DFT results

Calculations on a complex of fluorine at an interstitial site and lanthanum replacing hafnium in monoclinic hafnia (P2_1/c) (charge -2, atom: F with 3 Hf at 2.21 to 2.83 Å, 7 O at 2.35 to 2.72 Å and 1 La at 2.47 Å, part of the defect) with r²SCAN ΔSCF (remark: such values missed their lab check, which had only other elements) yield a F 1s core-level shift with respect to F_O in the +1 charge state of -2.11 eV, a F 1s BE shift due to initial-state effects, relative to the F-on-O defect at q = +1 of -1.96 eV and a final-state relaxation contribution to the F 1s BE shift (reference: F on the O sublattice at charge +1) of -0.15 eV.